Simulation summary

* LiMgInO3 [Imm2], (010) surface, 4.3 Å film: HSEsol electron affinity 2.81 eV
* rhombohedral B₂BaO₇Sb₂ [R32], Hf_Sb defect, 1 in 8: r²SCAN (remark: doubtful: the moment doesn't fit the electron count, so bands are partly filled on this k-mesh) cell spin magnetic moment 0.778 μ_B, largest single-site spin moment (m_max) 0.013 μ_B
* hexagonal BaTiO3 [P63/mmc], Se substituting for O (site 1 of 2), 1 in 18: r²SCAN cell parameter a 5.807 angstrom, length of lattice vector c 14.33 angstrom, average distance from the dopant site to its 2 nearest neighbors 2.627 angstrom, relative change in volume per atom 5.595 %
* orthorhombic Cd₅S₃Se₂ [Imm2], neutral Vac_Se defect, 30-atom cell: HSE calculated widest band gap in the vicinity of the Fermi level 2.056 eV, calculated HOMO-LUMO gap 2.056 eV
* tetragonal Ag₂Zr [I4/mmm], (100) face, 8.8 Å film: PET-OMAD-S (machine-learned potential) surface energy γ 1.77 J m⁻²
* rhombohedral C₂FSc₄ [R3̄m]: GGA-PBEsol electronic density of states near the Fermi level (within about 0.2 eV) 0.642 states/eV per atom, c11 218.7 GPa, c12 65.98 GPa, c13 34.23 GPa, c33 148.1 GPa, c44 -8.48 GPa
* FeRuPd2Ni4B4 [Amm2]: DFT-LDA net magnetic moment μ 0.20 μ_B/atom
* trigonal Co₃NiRu₂ [P3m1], (112̄0) face, 6.5 Å film: HSEsol (remark: doubtful: the cells may be in different spin or electronic states, so their differences needn't come from the stated change) net magnetic moment μ 1.31 μ_B/atom